monoclinic As2Se3, Ga_{As}, 4e site, 3-fold Se coordination, ⟨d⟩ = 2.42 Å by DD-RSH-CAM (remark: a further charge may be stable; a charge may not be stable) → highest stable charge 0.00 e
rhombohedral YOF (No. 166), Sb_{Y} by HSE06 hybrid DFT (remark: a further charge may be stable) → highest stable charge 2 e, lowest stable charge 0.00 e
wurtzite CdSe (No. 186), Ru_{i} by DD-RSH-CAM (remark: a lower state may be missing; a charge may not be stable; a further charge may be stable; this method missed its lab check) → highest stable charge 3 e
AlN, Pt_{i} by DD-RSH-CAM (remark: a lower state may be missing; a further charge may be stable; this method missed its lab check) → highest stable charge 4 e, lowest stable charge -2 e
2H-MoSe2 (P63/mmc), interstitial C by DD-RSH-CAM (remark: a lower state may be missing; this method missed its lab check) → highest stable charge 0.00 e, lowest stable charge -2 e
InN, As_{In} by HSE06 hybrid DFT (remark: a further charge may be stable; this method missed its lab check) → highest stable charge 2 e, lowest stable charge 0.00 e
rutile MgF2, Li_{i} by HSE06 hybrid DFT (remark: a lower state may be missing; a further charge may be stable; this method missed its lab check) → highest stable charge 1 e, lowest stable charge 0.00 e
h-BN (P63/mmc), interstitial W by HSE06 hybrid DFT (remark: a lower state may be missing; a charge may not be stable; this method missed its lab check) → highest stable charge 3 e
cubic diamond (C), N_{C} by r2SCAN with HSE06 band edges (remark: this method missed its lab check) → highest stable charge 1 e, lowest stable charge -1 e
B-Ta2O5 (C2/c), Cd on Ta's site by HSE06 hybrid DFT (remark: a further charge may be stable) → highest stable charge 3 e, lowest stable charge -3 e
zinc-blende AlP (F-43m), C on Al's site by DD-RSH-CAM (remark: a lower state may be missing; a further charge may be stable; this method missed its lab check) → highest stable charge 1 e, lowest stable charge -1 e
tetragonal BaTiO3 (P4mm), interstitial Na by r2SCAN with HSE06 band edges (remark: the perfect host is probably unstable at 0 K; a lower state may be missing) → highest stable charge 1 e, lowest stable charge 0.00 e
zinc-blende GeSi (F-43m), Br on Ge's site by r2SCAN with HSE06 band edges (remark: a charge may not be stable) → highest stable charge 2 e
2H-MoS2, Co_{i} by r2SCAN+rVV10 with HSE06 band edges (remark: a lower state may be missing) → highest stable charge 1 e, lowest stable charge -1 e
4H-SiC, Pd_{Si}, at the 2b Wyckoff position with 4 C nearest neighbours, average distance 1.89 Å by HSE06 hybrid DFT → highest stable charge 2 e, lowest stable charge -2 e
ZnSe, Cr_{Zn} by r2SCAN with HSE06 band edges (remark: a charge may not be stable; this method missed its lab check) → highest stable charge 2 e